DFT results

nickel (Ni), (111) facet, d_slab = 16.0 Å; PBE; vacuum work function: 5.09 eV; vs lab value: work function 5.22 eV (fcc, single crystal, (111) face, thermionic emission)
In2GaP2As (space group P3m1, #156), Cd_Ga center, 1-in-4 replacement; LDA; substitution energy E_sub: 1.10 eV
Ti3Zr2N5(001) surface (space group C2/m, #12), d_slab = 4.9 Å; PBEsol; ⟨d_NN⟩: 2.043 angstrom; film thickness t from the outermost nuclear positions: 3.823 angstrom; closest atom–atom distance: 1.993 angstrom
PdPtGeSi (space group P21/m, #11); r2SCAN; density of states within about 0.4 eV of the Fermi energy: 0.264 states/eV per atom